Calculated properties

crystal, system, theory, remark, NQCC C_Q for ¹⁷O [MHz], EFG tensor asymmetry
amorphous Ga-Zn-O with Ga:Zn = 5:1, "O atom (neighbours Ga at 1.86 Å (which has 4 O), Ga at 1.89 Å (3 O), Ga at 2.15 Å (5 O); 3.18 Å from the defect) at an O vacancy holding one H (charge -1; as H on metal; the missing O was bonded to 3 Ga and 1 Zn; nearest metals Ga at 1.6 Å, Ga at 1.7 Å, Ga at 2.3 Å, Zn at 2.6 Å and Ga at 3.4 Å)", HSE06 on r2SCAN geometries, such values missed their lab check; a learned potential made the glass; metals trap two of the electrons, 4.21, 0.84